First-principles data

α-quartz SiO2 [P3221], interstitial N / r²SCAN with HSE06 band edges (remark: a lower state may be missing; a further charge may be stable) / lowest stable charge: -3 e